DFT results

r2SCAN+rVV10 run on clean (110) surface of tungsten, reaction Hf(MeCp)2Me(OMe) → C14H19HfO* + H* (by C-H scission; Hf(MeCp)2Me(OMe) = methoxo(methyl)bis(methylcyclopentadienyl)hafnium) at a full inhibitor layer of acetic acid (bound by AcOH → C2H3O2* + ½ H2; 7.4 per nm²), supercell area of 1.48 nm² (remark: not checked against measurements; from a constrained structure, not a true saddle; the inhibitors move aside, over an unknown barrier) finished: transition-state energy (relative to the separated reactants) = 4.16 eV, activation barrier (from the adsorbed state) = 4.81 eV, shift of the transition-state energy by the inhibitor (inhibited less uninhibited surface, each at its best site) = 7.10 eV